GGA-PBEsol run on Al4ZnNi (No. 141) (remark: without LO-TO splitting) finished: highest Γ-point phonon frequency = 338 cm^-1
MACE-MPA-0 (machine-learned potential) run on Ta3AsP2 (No. 187) (remark: without LO-TO splitting) finished: highest Γ-point phonon frequency = 267 cm^-1
GGA-PBEsol run on Zn8Cu (No. 139) (remark: without LO-TO splitting) finished: highest Γ-point phonon frequency = 177 cm^-1
MACE-MPA-0 (machine-learned potential) run on GaRhVTi (No. 216) (remark: without LO-TO splitting) finished: highest Γ-point phonon frequency = 247 cm^-1
rVV10 run on PbBi2Po4 (R-3m) (remark: without LO-TO splitting) finished: highest Γ-point phonon frequency = 111 cm^-1
r2SCAN+rVV10 run on Co2MnSe6 (No. 12) (remark: without LO-TO splitting) finished: highest Γ-point phonon frequency = 294 cm^-1
SevenNet-l3i5 (machine-learned potential) run on Ni2FeMn (No. 160) (remark: without LO-TO splitting) finished: highest Γ-point phonon frequency = 397 cm^-1
GGA-PBEsol run on Al8CuRu3 (No. 71) (remark: without LO-TO splitting) finished: highest Γ-point phonon frequency = 437 cm^-1
r²SCAN run on Ni2CoV2Si4 (No. 107) (remark: without LO-TO splitting) finished: highest Γ-point phonon frequency = 381 cm^-1
SevenNet-0 (machine-learned potential) run on InCo2Ti2 (No. 127) (remark: without LO-TO splitting) finished: highest Γ-point phonon frequency = 221 cm^-1
PET-OMat-S (machine-learned potential) run on Hf4VN4 (I4/m) (remark: without LO-TO splitting) finished: highest Γ-point phonon frequency = 588 cm^-1
SevenNet-l3i5 (machine-learned potential) run on Al2InAs2Sb (No. 119) (remark: without LO-TO splitting) finished: highest Γ-point phonon frequency = 342 cm^-1
GGA-PBEsol run on Ca2SrO3 (No. 164) (remark: without LO-TO splitting) finished: highest Γ-point phonon frequency = 492 cm^-1
GGA-PBEsol run on Al2Fe3B2 (No. 65) (remark: without LO-TO splitting) finished: highest Γ-point phonon frequency = 889 cm^-1
SevenNet-l3i5 (machine-learned potential) run on Zn2Ba3P4 (No. 12) (remark: without LO-TO splitting) finished: highest Γ-point phonon frequency = 324 cm^-1
SevenNet-l3i5+D3(BJ) (machine-learned potential) run on SrGeOSe2 (No. 19) (remark: without LO-TO splitting) finished: highest Γ-point phonon frequency = 664 cm^-1
PET-OMat-S+D3(BJ) (machine-learned potential) run on Mg2Al2S2Se3 (P-3m1) (remark: without LO-TO splitting) finished: highest Γ-point phonon frequency = 583 cm^-1
PET-MAD-S 1.6 (machine-learned potential) run on Pd4SiP (I41/amd) (remark: without LO-TO splitting) finished: highest Γ-point phonon frequency = 335 cm^-1
PET-OMat-S (machine-learned potential) run on Pd4PtNb (No. 65) (remark: without LO-TO splitting) finished: highest Γ-point phonon frequency = 196 cm^-1
rVV10 run on ZnSn3O4 (No. 38) (remark: without LO-TO splitting) finished: highest Γ-point phonon frequency = 495 cm^-1
PET-OMAD-S (machine-learned potential) run on ScYCTe (No. 186) (remark: without LO-TO splitting) finished: highest Γ-point phonon frequency = 458 cm^-1
GGA-PBEsol run on AgCaGe2 (No. 62) (remark: without LO-TO splitting) finished: highest Γ-point phonon frequency = 241 cm^-1
rVV10 run on Hf3S2SeTe3 (No. 157) (remark: without LO-TO splitting) finished: highest Γ-point phonon frequency = 266 cm^-1
GGA-PBEsol run on AlV4Se8 (No. 216) (remark: without LO-TO splitting) finished: highest Γ-point phonon frequency = 364 cm^-1